DFT results

LiPoO2Br (No. 11), (010)-oriented surface, 6.1 Å thin film by HSE06 -> conduction band minimum below the vacuum level 2.87 eV
Ti2N2S (No. 36), (010)-oriented surface, 11.8 Å thin film by r2SCAN -> conduction band minimum below the vacuum level 4.05 eV
SnCuSbSe3 (No. 11), (010)-oriented surface, 8.0 Å thin film by r2SCAN -> conduction band minimum below the vacuum level 4.36 eV
Zn2In2O5 (R3m), (11-20) surface, 6.9 Å film by HSE06 -> conduction band minimum below the vacuum level 4.22 eV